First-principles data

α-quartz SiO2(10-10) with 7.6 vicinal silanols per nm², etch step (*O)2SiF2 + H2O(g) → (*O)SiF2(OH) + *OH (H2O breaking the Si-O back bond; once the site has reacted with 1 HF), 1.31 nm² cell
functional: rev-vdW-DF2//r2SCAN+rVV10
remark: r2SCAN+rVV10 missed its lab check on barriers; a higher saddle may lie on the way
activation barrier (from the adsorbed state): 1.23 eV
transition-state energy (relative to the separated reactants): 0.53 eV
reverse barrier: 0.99 eV